Formula	Space group	System	Theory	Remark	Result
GaPdHf	P-6m2	-	PET-OMAD-S (machine-learned potential)	-	lowest optical phonon at the zone centre (negative if imaginary) 90.09 cm⁻¹
Mo2WNbTa2	Cmmm	-	PBEsol	-	lowest optical phonon at the zone centre (negative if imaginary) 118.7 cm⁻¹; electron-phonon coupling constant λ 0.258; electrons' mean free path at 300 K 16.29 nm
ordered Zr2Ge0.5Si0.5	I422	-3% (100) biaxial strain	PBEsol	-	lowest optical phonon at the zone centre (negative if imaginary) 134.2 cm⁻¹
MoW2GeC4	P3m1	-	PET-OMat-S (machine-learned potential)	-	lowest optical phonon at the zone centre (negative if imaginary) 40.37 cm⁻¹
PbIrScMg	F-43m	-	PBEsol	-	lowest optical phonon at the zone centre (negative if imaginary) 99.87 cm⁻¹
Zr3FeZn2	P4/mmm	-	HSEsol	doubtful: the run may have ended in a false, metastable or unconverged electronic or spin state	lowest optical phonon at the zone centre (negative if imaginary) -169.8 cm⁻¹
Bi2Se2Te	I4/mmm	-	PBEsol	-	lowest optical phonon at the zone centre (negative if imaginary) -58.95 cm⁻¹
ZnNiRhSc	F-43m	-	PET-OMat-S (machine-learned potential)	-	lowest optical phonon at the zone centre (negative if imaginary) 157.2 cm⁻¹